Calculated properties

HSE06 hybrid DFT predicts that BaCa2I5Br (space group Cm) (remark: doubtful: it includes the strain energy of another functional's geometry) has a BaCa₂Br₆–BaCa₂I₆ mixing energy (P-31m endmembers as reference) of 2.331 meV atom⁻¹. DFT-LDA predicts that BaBr₂Ca₂I₄ (space group C2) (remark: doubtful: it includes the strain energy of another functional's geometry) has a BaCa₂Br₆–BaCa₂I₆ mixing energy (P-31m endmembers as reference) of 0.300 meV atom⁻¹. HSE06 hybrid DFT predicts that BaBr₄Ca₂I₂ (space group C2) (remark: doubtful: it includes the strain energy of another functional's geometry) has a BaCa₂Br₆–BaCa₂I₆ mixing energy (P-31m endmembers as reference) of 1.342 meV atom⁻¹.